{"compound": "Ba4NiO6", "space_group": "R-3c", "system": "(11-20) surface, no spin", "method": "r2SCAN+rVV10", "surface energy [J m-2]": 0.89}
{"compound": "Ti2Mo3CoAl2", "space_group": "C2/m, monoclinic", "method": "DFT-r2SCAN", "formation energy from the elements [eV atom⁻¹]": -0.13}
{"compound": "Sm3Au3Sb4", "space_group": "I-43d, cubic", "method": "r2SCAN+rVV10", "mass density [g/cm3]": 10.32, "signed distance to the hull of all other phases (positive above) [meV/atom]": -59}
{"compound": "Ir2AsP3(100) surface", "space_group": "P2_1, monoclinic", "method": "r2SCAN+rVV10", "surface energy [J m-2]": 1.59}
{"compound": "Sc2SbS(110) surface", "space_group": "Pnma, orthorhombic", "method": "DFT-r2SCAN", "surface energy [J m-2]": 0.96}
{"compound": "NaGdTi16Ge14O48", "space_group": "R3, rhombohedral", "method": "r2SCAN+U+rVV10", "compression modulus [GPa]": 57}
{"compound": "KSrSiTe3", "space_group": "C2/m", "method": "DFT-r2SCAN", "mass density [g/cm3]": 3.82, "signed distance to the hull of all other phases (positive above) [meV/atom]": -12, "atomisation energy per atom [eV atom⁻¹]": 3.47}
{"compound": "SiNH", "space_group": "Pca21", "method": "r2SCAN+rVV10", "total magnetic moment per atom [μB per atom]": 0.00}
{"compound": "Mg6ScHf5N12", "space_group": "F222, orthorhombic", "method": "DFT-r2SCAN", "formation energy from the elements [eV atom⁻¹]": -1.63}
{"compound": "CaTbGaTe4(011) surface", "space_group": "Pnma, orthorhombic", "method": "r2SCAN+rVV10", "surface energy [J m-2]": 0.52}
{"compound": "Ba8Zr3Ta4O24", "space_group": "P-3m1, trigonal", "method": "DFT-r2SCAN", "calculated VBM–CBM gap [eV]": 3.68}
{"compound": "Co3Ge5Sb2O20", "space_group": "Cmm2, orthorhombic", "method": "r2SCAN+U", "maximum on-site magnetic moment [Bohr magnetons]": 0.83, "μ_0M_s [T]": 0.00, "energy gain of the FM state over the most stable alternative spin configuration [meV per magnetic atom]": -5}
{"compound": "Mn3Ga4(101) surface", "space_group": "C2/m, monoclinic", "method": "DFT-r2SCAN", "surface energy [J m-2]": 1.14}
{"compound": "beta-MoGe2", "method": "r2SCAN+rVV10", "formation energy from the elements [eV atom⁻¹]": -0.14}
{"compound": "Zr13Nb3N16", "space_group": "P-6m2", "method": "DFT-r2SCAN", "shear modulus [GPa]": 150, "Young modulus [GPa]": 377}
{"compound": "Pt3Ge(301) surface", "space_group": "I4/mcm, tetragonal", "method": "DFT-r2SCAN", "surface energy [J m-2]": 1.48}
{"compound": "LaTaO4", "space_group": "C2/c", "system": "(010) surface, against: GaN", "method": "HSE06, as a correction to r2SCAN", "HSE06 ionization potential [eV]": 7.89, "electron affinity χ calculated with HSE06 [eV]": 2.21}
{"compound": "Sr3Ca3CuNi4O15", "space_group": "P1", "method": "DFT-HSE06", "calculated min. direct gap [eV]": 2.17}
{"compound": "CeNb2C3", "space_group": "P-3m1", "method": "DFT-PBEsol", "total magnetic moment per atom [μB per atom]": 0.00}
{"compound": "Zr28Ti8TlIn7Pb6C20Bi6Te(001) surface", "space_group": "Cm, monoclinic", "system": "slab: large", "method": "BEEF-vdW, on RPBE's structures", "ΔE_ads of H* (DFT, BEEF-vdW) [eV]": -0.37, "ΔE_OH* (BEEF-vdW) [eV]": 0.20, "difference in adsorption energies (H minus OH) at the BEEF-vdW level [eV]": -0.58}
{"compound": "Bi2O5", "space_group": "C2/c, monoclinic", "method": "DFT-HSE06", "calculated min. direct gap [eV]": 0.44, "calculated SOC-corrected band gap [eV]": 0.43}
{"compound": "Ba4Sb2Te(001) surface", "space_group": "Pnma, orthorhombic", "method": "r2SCAN+rVV10", "surface energy [J m-2]": 0.45}
{"compound": "Na7Cu2Ag2TlAs4", "space_group": "Cm", "method": "r2SCAN+rVV10", "total magnetic moment per atom [μB per atom]": 0.00}
{"compound": "ZnSc5Nb6O24", "space_group": "P-1", "method": "DFT-r2SCAN", "compression modulus [GPa]": 172}